Within DFT (PBEsol), the CuGe2P3(100) surface (Imm2) (7.6 Å thick) is found to have a WF of 5.08 eV.
Within HISS, the V4W3Cr(110) surface (P4/mmm) (10.7 Å thick) is found to have a WF of 4.99 eV.
The (110) surface of NbIrCuAl (F-43m) (8.7 Å film) was studied in HLE17, where its WF equals 4.83 eV.
the Zn2Ga2Al3(100) surface (C2/m) (11.4 Å thick) was studied in BLYP, where its WF equals 3.67 eV.
Within TM, a (101) film of Mg3AuAg2 (about 9 Å thick ({310} on the underlying cubic axes), with Li for the outermost Ag) is found to have a WF of 3.12 eV.
Within SCAN+rVV10, the Si2C(010) surface (P2/m) (7.7 Å thick) is found to have a WF of 4.66 eV.
the SrCa2Cu9(100) surface (C2/m) (8.4 Å thick) was studied in optB88-vdW, where its WF equals 2.92 eV.
Within DFT (PBEsol), the FePt4Zn(101) surface (P4/mmm) (10.6 Å thick) is found to have a WF of 4.98 eV.